Calculated properties

zinc-blende Si0.5Ge0.5, carbon interstitial, an ordered alloy, charge -1, spin 1/2, about Cs symmetry, nucleus: Si with 1 C at 1.78 Å and 3 Ge at 2.37 to 2.49 Å, 3.07 Å from the atom with the most spin
functional: r²SCAN on HSE06 geometries
N↑ − N↓ in the atom's Voronoi cell: 0.017 electrons

monoclinic hafnium dioxide, manganese on the hafnium site, charge +1, spin 2, about C1 symmetry, nucleus: Mn with 6 O at 1.84 to 2.07 Å, part of the defect and with the most spin
functional: PBEsol on HSE06 geometries
remark: the ground state is unsure
N↑ − N↓ in the atom's Voronoi cell: 2.765 electrons

elemental silicon-I, tantalum interstitial, charge +2, spin 3/2, about Td symmetry, nucleus: Si with 4 Si at 2.34 to 2.44 Å and 1 Ta at 2.49 Å, 2.49 Å from the atom with the most spin, mean of 4 alike
functional: PBEsol on HSE06 geometries
remark: sensitive to the k-mesh
N↑ − N↓ in the atom's Voronoi cell: 0.068 electrons

beta-Si3N4 (P63/m), C on N's site next to interstitial O, charge +2, spin 1/2, on the N site with 3 Si at a mean 1.73 Å, about C1 symmetry, nucleus: C with 1 O at 1.38 Å, 1 N at 1.46 Å and 1 Si at 1.85 Å, part of the defect and with the most spin
functional: r²SCAN on HSE06 geometries
N↑ − N↓ in the atom's Voronoi cell: 0.698 electrons

α-quartz silicon dioxide (P3_221, No. 154), complex of tin on the silicon site and boron on the silicon site, charge 0, spin 1/2, about C1 symmetry, nucleus: Si with 4 O at 1.60 to 1.62 Å, 3.44 Å from the atom with the most spin
functional: DD-PBE0 on HSE06 geometries
N↑ − N↓ in the atom's Voronoi cell: 0.000 electrons

4H-SiC (P63mc), Si on C's site next to a vacancy of C, 4H polytype, charge -1, spin 1/2, on the quasi-cubic site of C and the quasi-cubic site of C, about C1 symmetry, nucleus: Si with 3 C at 1.90 to 1.97 Å, with the most spin
functional: r²SCAN on HSE06 geometries
N↑ − N↓ in the atom's Voronoi cell: 0.255 electrons

Si2N2O (disilicon dinitride oxide) (Cmc2_1, No. 36), copper on the silicon site, charge +1, spin 2, about C1 symmetry, nucleus: Cu with 1 O at 1.78 Å and 3 N at 1.85 to 1.97 Å, part of the defect and with the most spin
functional: DD-PBE0 on HSE06 geometries
N↑ − N↓ in the atom's Voronoi cell: 0.888 electrons

InGaZnO4 (indium gallium zinc oxide) (P2/m, No. 10), complex of the gallium vacancy and tin on the indium site, Ga and Zn ordered in rows, charge -1, spin 1/2, on the In site with 6 O at a mean 2.19 Å, about C1 symmetry, nucleus: Zn with 4 O at 1.94 to 2.00 Å, 1.97 Å from the atom with the most spin
functional: r²SCAN on HSE06 geometries
N↑ − N↓ in the atom's Voronoi cell: 0.016 electrons

rutile stannic oxide, gallium on the tin site, charge 0, spin 1/2, about C2v symmetry, nucleus: Sn with 6 O at 2.05 to 2.09 Å, 4.84 Å from the atom with the most spin, mean of 4 alike
functional: r²SCAN on HSE06 geometries
N↑ − N↓ in the atom's Voronoi cell: 0.000 electrons

cubic yttrium(III) oxide, oxygen divacancy, charge -1, spin 1/2, about C2 symmetry, nucleus: Y with 5 O at 2.23 to 2.33 Å, 3.56 Å from the atom with the most spin, mean of 2 alike
functional: HSE06
N↑ − N↓ in the atom's Voronoi cell: -0.005 electrons
s-orbital spin population in the atom's PAW sphere: -0.001 electrons
l = 1 component of the spin population in the atom's PAW sphere: -0.002 electrons
d-orbital spin population in the atom's PAW sphere: -0.001 electrons

monoclinic zirconium oxide (P2_1/c, No. 14), zirconium interstitial, charge +1, spin 1/2, about C1 symmetry, nucleus: Zr with 7 O at 2.13 to 2.29 Å and 1 Zr at 2.76 Å, 2.76 Å from the atom with the most spin
functional: PBEsol on HSE06 geometries
N↑ − N↓ in the atom's Voronoi cell: 0.223 electrons

HfZrO4 (Pc), N on O's site, polar orthorhombic phase, Hf and Zr in alternate (001) planes, charge 0, spin 1/2, on the O site with 2 Hf and 1 Zr at a mean 2.11 Å, about C1 symmetry, nucleus: Hf with 6 O at 2.04 to 2.24 Å and 1 N at 2.18 Å, 2.18 Å from the atom with the most spin
functional: PBEsol on HSE06 geometries
remark: this charge is never the stable one
N↑ − N↓ in the atom's Voronoi cell: -0.004 electrons

beta-Ga2O3 (C2/m), interstitial N, charge +1, spin 1, about Cs symmetry, nucleus: Ga with 4 O at 1.83 to 1.86 Å, 3.08 Å from the atom with the most spin
functional: r²SCAN on HSE06 geometries
N↑ − N↓ in the atom's Voronoi cell: 0.001 electrons